Simulation summary

r²SCAN predicts that trigonal SnAuSb [P3m1, #156] (at 3 GPa) has a lowest optical phonon frequency at Γ (imaginary shown as negative) of 97.09 cm-1.
GGA-PBEsol predicts that YScB4 [Immm] has a lowest optical phonon frequency at Γ (imaginary shown as negative) of 199.5 cm-1, an electron-phonon mass enhancement parameter λ of 0.344 and a conduction-electron mean free path at 300 K of 10.50 nm.
r²SCAN predicts that KHS [P21/m] (+2.4% biaxial strain in the (001) plane) has a lowest optical phonon frequency at Γ (imaginary shown as negative) of 54.63 cm-1, an average high-frequency dielectric constant of 2.657 and a long-wavelength index of refraction (isotropic average) of 1.630.
SevenNet-l3i5 (machine-learned potential) predicts that hexagonal CaHOBr [P63mc, #186] has a lowest optical phonon frequency at Γ (imaginary shown as negative) of 46.16 cm-1.
GGA-PBEsol predicts that ramsdellite titanium dioxide [Pnma, #62] has a lowest optical phonon frequency at Γ (imaginary shown as negative) of 50.48 cm-1, an average high-frequency dielectric constant of 6.320 and a long-wavelength index of refraction (isotropic average) of 2.514. In experiments on TiO2 (phase not stated), the refractive index is 2.584 (single crystal). In experiments on TiO2 (rutile, P42/mnm), the electronic permittivity is 7.37 (weighted mean over directions).
SevenNet-l3i5 (machine-learned potential) gives CaSn2O5 [C2/c] a lowest optical phonon frequency at Γ (imaginary shown as negative) of -59.51 cm-1.
HSE predicts that orthorhombic scandium disilicide [Cmcm, #63] has a lowest optical phonon frequency at Γ (imaginary shown as negative) of 160.9 cm-1.
r²SCAN gives orthorhombic MgP2 [Pna21, #33] a lowest optical phonon frequency at Γ (imaginary shown as negative) of 67.83 cm-1, a mean phonon thermal conductivity κph at a temperature of 300 K of 12.53 W/(m K) and an average κL at 300 K (isotopically pure) of 12.65 W/(m K).